DFT results

trigonal Ni₈Li₃Cu [No. 164] / GGA-PBEsol / C13: 57.96 GPa / C33: 259.2 GPa / C44: 43.32 GPa / maximum zone-centre vibrational frequency of the computational cell: 573.3 cm^-1 / largest local magnetic moment (spin contribution): 0.426 Bohr magnetons / mixing enthalpy with respect to P3̄m1 Ni₂Cu and P3̄m1 Ni₂Li: -18.53 meV per atom
rhombohedral RhCo₄ [No. 166] / GGA-PBEsol / C13: 128.2 GPa / C33: 452.0 GPa / C44: 101.0 GPa / largest local magnetic moment (spin contribution): 1.772 Bohr magnetons / Poisson's ratio ν_H in the Hill approximation: 0.287 / polycrystalline P-wave velocity: 6.303 km/s
Ag2BiGaO4 [P-3m1] / GGA-PBEsol / C13: 92.11 GPa / C33: 344.6 GPa / C44: 11.75 GPa / Poisson's ratio ν_H in the Hill approximation: 0.394 / polycrystalline P-wave velocity: 4.243 km/s / S-wave velocity of the polycrystalline material: 1.774 km/s
tetragonal Co₃GeAl₂ [No. 123] / GGA-PBEsol / C13: 149.8 GPa / C33: 265.9 GPa / C44: 110.6 GPa / largest local magnetic moment (spin contribution): 0.545 Bohr magnetons / Poisson's ratio ν_H in the Hill approximation: 0.303 / polycrystalline P-wave velocity: 6.469 km/s
ScHfN2 [R-3m] / GGA-PBEsol / C13: 131.0 GPa / C33: 464.6 GPa / C44: 192.8 GPa / direction-averaged Drude plasma frequency: 6.783 eV / in-plane Drude plasma frequency: 6.771 eV / ħω_p,c: 6.809 eV
tetragonal TaPt₂Ni [No. 139] / GGA-PBEsol / C13: 217.5 GPa / C33: 424.1 GPa / C44: 147.8 GPa / direction-averaged Drude plasma frequency: 4.569 eV / in-plane Drude plasma frequency: 4.385 eV / ħω_p,c: 4.919 eV
tetragonal ordered AlP₀.₈As₀.₂ [No. 119] / r²SCAN / C13: 65.05 GPa / C33: 133.7 GPa / C44: 65.58 GPa / Poisson's ratio ν_H in the Hill approximation: 0.258 / H_V (empirical estimate): 7.662 GPa / polycrystalline P-wave velocity: 7.671 km/s
rhombohedral V₂PdN [No. 166] / GGA-PBEsol / C13: 151.5 GPa / C33: 420.4 GPa / C44: 80.56 GPa / direction-averaged Drude plasma frequency: 5.197 eV / in-plane Drude plasma frequency: 5.729 eV / bulk resistivity × MFP, directional mean: 7.158 10⁻¹⁶ Ω m²
tetragonal InB₂AlN₄ [No. 82] / GGA-PBEsol / C13: 193.3 GPa / C33: 286.4 GPa / C44: 204.0 GPa / Poisson's ratio ν_H in the Hill approximation: 0.252 / H_V (empirical estimate): 22.29 GPa / polycrystalline P-wave velocity: 9.245 km/s
trigonal Zn₂Ga₂S₅ [No. 164] / rVV10 / C13: 18.68 GPa / C33: 68.91 GPa / C44: 14.46 GPa / Poisson's ratio ν_H in the Hill approximation: 0.287
rhombohedral Zr₂InN [No. 166] / r²SCAN / C13: 92.45 GPa / C33: 236.9 GPa / C44: 72.35 GPa / Poisson's ratio ν_H in the Hill approximation: 0.263 / polycrystalline P-wave velocity: 5.756 km/s / S-wave velocity of the polycrystalline material: 3.265 km/s
tetragonal Y₃Fe₂Cd [No. 123] / r²SCAN (remark: doubtful: it relaxed to a cell whose proportions differ from the given one's by over 8%) / C13: 40.19 GPa / C33: 97.81 GPa / C44: 34.38 GPa / largest local magnetic moment (spin contribution): 2.799 Bohr magnetons / Poisson's ratio ν_H in the Hill approximation: 0.278 / polycrystalline P-wave velocity: 4.149 km/s